Calculated properties

RPBE on rescaled rev-vdW-DF2 geometries run on F absorbed interstitially just under the Si-terminated (112) surface of WSi2 (tetragonal), the most weakly bound atom of an adsorbed layer of 4.8 F atoms/nm² (4 per cell), with the others left on the surface, most stable site 2.15 to 4.3 Å deep (remark: the same calculation in rev-vdW-DF2 missed its lab check on pure metals; metastable, as a structure with a displaced host atom lies lower) finished: energy relative to F on the surface = 6.29 eV
RPBE on rescaled rev-vdW-DF2 geometries run on subsurface fluorine occupying an interstitial position in Si-terminated Mo3Si(110), the most weakly bound atom of an adsorbed layer of 4.4 F atoms/nm² (3 per cell), with the others left on the surface, most stable site up to 2.15 Å deep (remark: the same calculation in rev-vdW-DF2 missed its lab check on pure metals) finished: energy relative to F on the surface = 5.30 eV
RPBE on rescaled rev-vdW-DF2 geometries run on subsurface interstitial F under the Si/Ti-terminated Ti5Si3(0001) surface, the most weakly bound atom of an adsorbed layer of 4.2 F atoms/nm² (2 per cell), with the others left on the surface, most stable site 2.15 to 4.3 Å deep (remark: the same calculation in rev-vdW-DF2 missed its lab check on pure metals) finished: energy relative to F on the surface = 0.52 eV